BrFeN3O3 in #186, at p = 1 GPa; rVV10 (remark: doubtful); harmonic mean of the directional hole effective masses 2.914 m_e
tetragonal platinum(II) sulfide, -0.75% isotropic strain within the (001) plane; DFT-r2SCAN (remark: doubtful); harmonic mean of the directional hole effective masses 0.419 m_e
S2Sc2Te in #71; DFT-r2SCAN; harmonic mean of the directional hole effective masses 0.292 m_e
Bi2S2ICl in P3m1; r2SCAN+D3(BJ); harmonic mean of the directional hole effective masses 2.285 m_e
SSeZn2 in #8; DFT-PBEsol; harmonic mean of the directional hole effective masses 0.370 m_e
C3Cl3N3 in #15; rVV10 (remark: doubtful); harmonic mean of the directional hole effective masses 1.627 m_e
AsBiIr2S2 in #4; DFT-r2SCAN; harmonic mean of the directional hole effective masses 0.467 m_e
Pb4HgS5 in R-3m; DFT-PBEsol; harmonic mean of the directional hole effective masses 0.341 m_e
LiH3O2 in C2/m, -1.5% biaxial strain in the (001) plane; rev-vdW-DF2 (remark: doubtful); harmonic mean of the directional hole effective masses 3.272 m_e
α-cristobalite GeO2 in P41212, -0.8% uniaxial strain along [110]; DFT-r2SCAN; harmonic mean of the directional hole effective masses 2.660 m_e; energy difference ΔE with respect to the unstrained lattice 0.096 meV atom⁻¹; uniaxial stress (+ tensile, − compressive) -0.262 GPa
C2H6Hg2O6Te2 in #15, at p = 6 GPa; r2SCAN+D4; harmonic mean of the directional hole effective masses 1.230 m_e
C6H5N3OS in P21, at 6 GPa; N12 (remark: doubtful); harmonic mean of the directional hole effective masses 2.974 m_e
AgCdCuSe2SiTe2 in #40; HLE17; harmonic mean of the directional hole effective masses 0.600 m_e
SiGe3N4O2 in P1; DFT-PBEsol (remark: doubtful); harmonic mean of the directional hole effective masses 2.551 m_e
CdMgSe2 in #36; HSE12s (remark: doubtful); harmonic mean of the directional hole effective masses 0.451 m_e
C18H4F4N4S4 in #2; r2SCAN+rVV10; harmonic mean of the directional hole effective masses 2.411 m_e
BCuHgSe4Zn in #82, ε_[100] = +0.5%, uniaxial; DFT-r2SCAN; harmonic mean of the directional hole effective masses 0.298 m_e; energy difference ΔE with respect to the unstrained lattice 0.091 meV atom⁻¹; uniaxial stress (+ tensile, − compressive) 0.300 GPa
BiTlF6 in R-3; AM05; harmonic mean of the directional hole effective masses 1.415 m_e; VRH shear modulus G 10.99 GPa; VRH Young's modulus 27.72 GPa; single-crystal elastic constant C11 27.98 GPa; single-crystal elastic constant C12 7.23 GPa
In3Ga2AlP6 in Pm, at 6 GPa; GLLB-SC; harmonic mean of the directional hole effective masses 0.387 m_e
HfS6SnTi in #148, R-3 site ordering, fraction of unlike pairs = 100%; rev-vdW-DF2 (remark: doubtful: the gap is so narrow that the bands may be inverted); harmonic mean of the directional hole effective masses 0.671 m_e
Ag3CuS2 in #88, -0.8% isotropic strain within the (001) plane; DFT-r2SCAN (remark: doubtful); harmonic mean of the directional hole effective masses 0.706 m_e
C10H7F2N3O in #2, at p = 0.5 GPa; HSE03 (remark: doubtful); harmonic mean of the directional hole effective masses 2.288 m_e
C4Te6 in #14; MGGAC (remark: doubtful); harmonic mean of the directional hole effective masses 1.395 m_e
CdTiO3 (cadmium titanate) in #140; DFT-HSE06 (remark: doubtful); harmonic mean of the directional hole effective masses 1.714 m_e
anticotunnite lithium oxide, ε_[001] = +1.5%, uniaxial; DFT-PBEsol (remark: doubtful); harmonic mean of the directional hole effective masses 1.501 m_e
Ba4Zr3S10 in I4/mmm; DFT-PBEsol; harmonic mean of the directional hole effective masses 0.753 m_e
Ne in Im-3m, +2% biaxial strain in the (001) plane; TASK (remark: doubtful); harmonic mean of the directional hole effective masses 6.988 m_e
Ba4PBiSe in I4mm; DFT-PBEsol; harmonic mean of the directional hole effective masses 0.536 m_e
C6Al2Cl10N2S4 in P-1, +2% uniaxial strain along [001]; rVV10 (remark: doubtful); harmonic mean of the directional hole effective masses 3.223 m_e
HgSeTeZn in #5, P1 site ordering, fraction of unlike pairs = 50%; DFT-r2SCAN; harmonic mean of the directional hole effective masses 0.103 m_e; energy relative to the Cc ordering 17.13 meV atom⁻¹
AsO8Sc2V in #82, ε_[001] = +2%, uniaxial; TASK (remark: doubtful: the differences between the cells may be largely numerical noise or rounding); harmonic mean of the directional hole effective masses 2.260 m_e
YBrClI in P-1; MS1 (remark: doubtful); harmonic mean of the directional hole effective masses 3.411 m_e